- PtCu3 (P6_3/mmc, #194): TM computed energy gap 0.00 eV [expt.: PtCu3 (disordered fcc (A1), Fm-3m): band gap = 0 eV (metallic, no gap)]